DFT results

When CuFe2Ti3(PO4)6 (P1) is calculated with r²SCAN+U, the nearest-neighbour P–O distance is 1.48 Å, the nearest-neighbour Ti–O distance is 1.86 Å, the nearest-neighbour Cu–O distance is 1.90 Å and the nearest-neighbour Fe–O distance is 2.05 Å.
We ran r²SCAN+rVV10 on C$_{13}$H$_{10}$O$_{4}$S$_{2}$ (P2$_{1}$/m) and found that its nearest-neighbour C–H distance is 1.08 Å, its nearest-neighbour C–O distance is 1.21 Å, its smallest carbon–carbon separation d$_{min}$ is 1.38 Å, its nearest-neighbour O–S distance is 1.45 Å and its nearest-neighbour C–S distance is 1.70 Å.